Calculated properties

When AuRhF5 (C2/c) is calculated with r2SCAN, the Au 5d PDOS per atom integrated over occupied states is 9.2, the gold 5d band centre (filled states only, valence band top at zero) is -2.47 eV, the Rh 4d PDOS per atom integrated over occupied states is 7.0, the rhodium 4d band centre (filled states only, valence band top at zero) is -2.22 eV, the F 2p PDOS per atom integrated over occupied states is 5.6 and the fluorine 2p band centre (filled states only, valence band top at zero) is -4.67 eV.

We ran r2SCAN on La3SiN4F (Pnma) and found that its N 2p PDOS per atom integrated over occupied states is 4.1, its nitrogen 2p band centre (filled states only, valence band top at zero) is -1.86 eV, its F 2p PDOS per atom integrated over occupied states is 5.5 and its fluorine 2p band centre (filled states only, valence band top at zero) is -6.07 eV.

We ran r2SCAN on HfTi4Ni (P4/mmm) and found that its Hf 5d PDOS per atom integrated over occupied states is 3.3, its occupied Hf 5d band center relative to the Fermi level is -1.53 eV, its Ti 3d PDOS per atom integrated over occupied states is 2.9, its occupied Ti 3d band center relative to the Fermi level is -1.43 eV, its Ni 3d PDOS per atom integrated over occupied states is 8.8 and its occupied Ni 3d band center relative to the Fermi level is -2.55 eV.

When Mo2(PO4)3 (P1) is calculated with r2SCAN+U, the Mo 4d PDOS per atom integrated over occupied states is 3.6, the molybdenum 4d band centre (filled states only, valence band top at zero) is -4.74 eV, the P 3p PDOS per atom integrated over occupied states is 1.0, the phosphorus 3p band centre (filled states only, valence band top at zero) is -6.59 eV, the O 2p PDOS per atom integrated over occupied states is 5.0 and the oxygen 2p band centre (filled states only, valence band top at zero) is -4.40 eV.

We ran r2SCAN+rVV10 on C13H15ClN2O (P2_1) and found that its N 2p PDOS per atom integrated over occupied states is 3.7, its nitrogen 2p band centre (filled states only, valence band top at zero) is -4.80 eV, its Cl 3p PDOS per atom integrated over occupied states is 5.1 and its chlorine 3p band centre (filled states only, valence band top at zero) is -3.75 eV.

When LaY2Pt2 (P4/mbm) is calculated with r2SCAN, the Pt 5d PDOS per atom integrated over occupied states is 9.0 and the occupied Pt 5d band center relative to the Fermi level is -3.52 eV.

When La2Ge5 (Cmmm) is calculated with r2SCAN, the La 5d PDOS per atom integrated over occupied states is 2.2, the occupied La 5d band center relative to the Fermi level is -2.53 eV, the La 4f PDOS per atom integrated over occupied states is 0.2, the occupied La 4f band center relative to the Fermi level is -1.56 eV, the Ge 4s PDOS per atom integrated over occupied states is 1.4 and the occupied Ge 4s band center relative to the Fermi level is -8.02 eV.

We ran r2SCAN on BaRhIrGa2 (P4/nmm) and found that its Ga 4s PDOS per atom integrated over occupied states is 1.3, its occupied Ga 4s band center relative to the Fermi level is -6.60 eV, its Ga 4p PDOS per atom integrated over occupied states is 2.1 and its occupied Ga 4p band center relative to the Fermi level is -3.15 eV.

When MoMnP (P21/m) is calculated with r2SCAN, the Mo 4d PDOS per atom integrated over occupied states is 5.5, the occupied Mo 4d band center relative to the Fermi level is -3.17 eV, the Mn 3d PDOS per atom integrated over occupied states is 5.9, the occupied Mn 3d band center relative to the Fermi level is -2.62 eV, the P 3p PDOS per atom integrated over occupied states is 3.6 and the occupied P 3p band center relative to the Fermi level is -5.74 eV.

We ran r2SCAN on CaNiGaSi (R3m) and found that its Si 3p PDOS per atom integrated over occupied states is 3.2 and its occupied Si 3p band center relative to the Fermi level is -3.48 eV.

We ran r2SCAN+rVV10 on Rb3AuBi2 (C2/c) and found that its Rb 4p PDOS per atom integrated over occupied states is 6.0, its rubidium 4p band centre (filled states only, valence band top at zero) is -12.64 eV, its Au 5d PDOS per atom integrated over occupied states is 9.8, its gold 5d band centre (filled states only, valence band top at zero) is -4.17 eV, its Bi 6s PDOS per atom integrated over occupied states is 1.8 and its bismuth 6s band centre (filled states only, valence band top at zero) is -10.44 eV.

We ran r2SCAN+rVV10 on K2La2USe6 (C2/m) and found that its U 5f PDOS per atom integrated over occupied states is 2.9, its uranium 5f band centre (filled states only, valence band top at zero) is -0.58 eV, its Se 4p PDOS per atom integrated over occupied states is 4.7 and its selenium 4p band centre (filled states only, valence band top at zero) is -2.06 eV.

When BaAl2Si2O8 (P2_1/c) is calculated with r2SCAN, the O 2p PDOS per atom integrated over occupied states is 5.2 and the oxygen 2p band centre (filled states only, valence band top at zero) is -2.22 eV.

We ran r2SCAN on PdCuGa4 (I4/mcm) and found that its Ga 4p PDOS per atom integrated over occupied states is 2.0 and its occupied Ga 4p band center relative to the Fermi level is -3.87 eV.

We ran r2SCAN+rVV10 on orthorhombic L-cysteine (C3H7NO2S) and found that its C 2p PDOS per atom integrated over occupied states is 2.5, its carbon 2p band centre (filled states only, valence band top at zero) is -5.22 eV, its H 1s PDOS per atom integrated over occupied states is 0.6, its hydrogen 1s band centre (filled states only, valence band top at zero) is -5.93 eV, its O 2p PDOS per atom integrated over occupied states is 4.7 and its oxygen 2p band centre (filled states only, valence band top at zero) is -2.59 eV.

When BaCoNiAs2 (I-4m2) is calculated with r2SCAN, the As 4s PDOS per atom integrated over occupied states is 1.7, the occupied As 4s band center relative to the Fermi level is -11.59 eV, the As 4p PDOS per atom integrated over occupied states is 4.2 and the occupied As 4p band center relative to the Fermi level is -3.74 eV.

We ran r2SCAN on Sc3Zr3RuTe2 (P-62m) and found that its Sc 3d PDOS per atom integrated over occupied states is 1.9, its occupied Sc 3d band center relative to the Fermi level is -1.88 eV, its Zr 4d PDOS per atom integrated over occupied states is 3.3, its occupied Zr 4d band center relative to the Fermi level is -1.96 eV, its Ru 4d PDOS per atom integrated over occupied states is 7.5 and its occupied Ru 4d band center relative to the Fermi level is -2.58 eV.

We ran r2SCAN on Hf2CS (R3m) and found that its Hf 5d PDOS per atom integrated over occupied states is 3.0, its C 2p PDOS per atom integrated over occupied states is 3.3, its occupied C 2p band center relative to the Fermi level is -4.22 eV, its S 3p PDOS per atom integrated over occupied states is 4.6 and its occupied S 3p band center relative to the Fermi level is -5.79 eV.

We ran r2SCAN+rVV10 on Cs3AcBi2Te6 (C2/m) and found that its Ac 5f PDOS per atom integrated over occupied states is 0.4, its actinium 5f band centre (filled states only, valence band top at zero) is -2.31 eV, its Te 5s PDOS per atom integrated over occupied states is 1.8, its tellurium 5s band centre (filled states only, valence band top at zero) is -9.58 eV, its Te 5p PDOS per atom integrated over occupied states is 4.7 and its tellurium 5p band centre (filled states only, valence band top at zero) is -1.02 eV.

When Ca2GeAs2 (P2_1/c) is calculated with r2SCAN, the Ge 4s PDOS per atom integrated over occupied states is 1.4, the germanium 4s band centre (filled states only, valence band top at zero) is -8.92 eV, the Ge 4p PDOS per atom integrated over occupied states is 2.8, the As 4s PDOS per atom integrated over occupied states is 1.7, the arsenic 4s band centre (filled states only, valence band top at zero) is -10.20 eV and the As 4p PDOS per atom integrated over occupied states is 4.4.

When YRhPd2B (P4/mmm) is calculated with r2SCAN, the B 2p PDOS per atom integrated over occupied states is 2.5 and the occupied B 2p band center relative to the Fermi level is -4.78 eV.

When L12 LaPb3 (Pm-3m) is calculated with r2SCAN, the Pb 6p PDOS per atom integrated over occupied states is 2.3 and the occupied Pb 6p band center relative to the Fermi level is -2.35 eV.

When Mg2Ag5In5 (Pmmm) is calculated with r2SCAN, the Ag 4d PDOS per atom integrated over occupied states is 9.8, the occupied Ag 4d band center relative to the Fermi level is -5.38 eV, the In 5s PDOS per atom integrated over occupied states is 1.3, the occupied In 5s band center relative to the Fermi level is -5.93 eV, the In 5p PDOS per atom integrated over occupied states is 2.6 and the occupied In 5p band center relative to the Fermi level is -3.26 eV.

We ran r2SCAN on Ba6AuGa2N (P2_1/c) and found that its Ga 4p PDOS per atom integrated over occupied states is 3.0, its occupied Ga 4p band center relative to the Fermi level is -0.67 eV, its N 2p PDOS per atom integrated over occupied states is 4.8 and its occupied N 2p band center relative to the Fermi level is -1.86 eV.

We ran r2SCAN on V4SnGeC2 (P-6m2) and found that its V 3d PDOS per atom integrated over occupied states is 3.9, its occupied V 3d band center relative to the Fermi level is -2.65 eV, its Sn 5s PDOS per atom integrated over occupied states is 1.4, its occupied Sn 5s band center relative to the Fermi level is -8.08 eV, its Sn 5p PDOS per atom integrated over occupied states is 2.8 and its Ge 4s PDOS per atom integrated over occupied states is 1.5.

When AuH3SBr3 (Pc) is calculated with r2SCAN+rVV10, the Br 4p PDOS per atom integrated over occupied states is 5.4 and the occupied Br 4p band center relative to the Fermi level is -2.74 eV.

When CeEuCuTeSe2 (Cmcm) is calculated with r2SCAN+rVV10, the Cu 3d PDOS per atom integrated over occupied states is 9.8, the copper 3d band centre (filled states only, valence band top at zero) is -2.96 eV, the Te 5s PDOS per atom integrated over occupied states is 1.6, the tellurium 5s band centre (filled states only, valence band top at zero) is -11.85 eV, the Te 5p PDOS per atom integrated over occupied states is 4.6 and the tellurium 5p band centre (filled states only, valence band top at zero) is -3.42 eV.

When Hf2ZrTaFe8 (P3m1) is calculated with r2SCAN, the Fe 3d PDOS per atom integrated over occupied states is 6.7 and the occupied Fe 3d band center relative to the Fermi level is -2.60 eV.

When LaMgZnAl (F-43m) is calculated with r2SCAN, the Al 3p PDOS per atom integrated over occupied states is 2.5 and the occupied Al 3p band center relative to the Fermi level is -2.01 eV.

We ran r2SCAN+rVV10 on BaSr2GeI8 (P2/m) and found that its Ba 5p PDOS per atom integrated over occupied states is 6.0, its barium 5p band centre (filled states only, valence band top at zero) is -12.48 eV, its Ge 4s PDOS per atom integrated over occupied states is 2.0, its germanium 4s band centre (filled states only, valence band top at zero) is -6.31 eV, its Ge 4p PDOS per atom integrated over occupied states is 1.8 and its I 5p PDOS per atom integrated over occupied states is 5.6.

We ran r2SCAN+rVV10 on SrAm2Se4 (I-42d) and found that its Am 6d PDOS per atom integrated over occupied states is 2.0, its Am 5f PDOS per atom integrated over occupied states is 6.5, its occupied Am 5f band center relative to the Fermi level is -0.74 eV, its Se 4p PDOS per atom integrated over occupied states is 4.6 and its occupied Se 4p band center relative to the Fermi level is -2.41 eV.

When CsAg2BiS3 (P2_1/c) is calculated with r2SCAN+rVV10, the Cs 5p PDOS per atom integrated over occupied states is 6.0, the cesium 5p band centre (filled states only, valence band top at zero) is -8.30 eV, the Ag 4d PDOS per atom integrated over occupied states is 9.8, the silver 4d band centre (filled states only, valence band top at zero) is -3.42 eV, the Bi 6s PDOS per atom integrated over occupied states is 2.0 and the bismuth 6s band centre (filled states only, valence band top at zero) is -10.07 eV.